Calculated properties

AlB4InN6 (Cm)
functional: PBEsol
remark: doubtful
CBM effective mass: 0.84 m_0

AlCInO (P3m1), Sn(In), 1-in-9 replacement
functional: PBEsol
lattice parameter a: 3.432 angstrom
unit-cell parameter c: 5.372 angstrom
average distance from the dopant site to its 4 nearest neighbors: 2.099 angstrom
lattice volume change on a per-atom basis: 0.206 %

AgW3 (P2/m), V(Ag)^{×}, 24-atom host supercell
functional: PBE
mean outward NN displacement Δr around the defect: -0.052 angstrom
largest atomic shift in the host crystal: 0.214 angstrom

gallium telluride, freestanding sheet
functional: PBE+D3
E_vac − E_VBM: 5.06 eV

Co4GaMn2Si (R-3m), V(Mn)^{×}, 32 atoms per supercell, pure elements as reference
functional: r2SCAN
remark: doubtful: it includes the strain energy of another functional's geometry
formation enthalpy: 2.92 eV

Sn4S6TeSe (Cm)
functional: PBE
calculated band gap: 0.27 eV

CoCu2Ti (P4mm), (1 1 0) facet, 6.4 Å slab
functional: r2SCAN
remark: doubtful: it includes the strain energy of another functional's geometry
surface energy per unit area: 1.74 J/m2

Ag3Sn, slab cut parallel to the (100) plane, thickness ~7 Å, Pd replacing the outermost Ag atoms
functional: PBEsol
remark: doubtful
DOS within ~0.2 eV of EF: 0.366 states/eV per atom

CdGa2GeN4 (I-4), In substituting for Cd, under +1.5% of biaxial strain in the (001) plane, 1 in 4
functional: AM05
remark: doubtful: it includes the strain energy of another functional's geometry
ΔE_sub: 0.55 eV

MnP-type platinum silicide, O(i)^{×}, Pt-rich case, periodic cell with 32 atoms
functional: SevenNet-0 (machine-learned potential)
formation enthalpy: -0.35 eV

BeNi (R-3m)
functional: PBE
DOS within ~0.4 eV of EF: 0.393 states/eV per atom
direction-averaged Drude plasma frequency: 6.427 eV
ħω_p,ab: 6.375 eV
bare c-axis plasma frequency ωp,c: 6.529 eV
direction-averaged ρλ: 6.827 10⁻¹⁶ Ω m²
resistivity–mean free path product in the basal plane: 6.887 10⁻¹⁶ Ω m²

trigonal tellurium
functional: PBEsol
lattice parameter a: 4.314 angstrom
unit-cell parameter c: 5.964 angstrom
expt.: a = 4.457, c = 5.929 Å (trigonal, 300 K)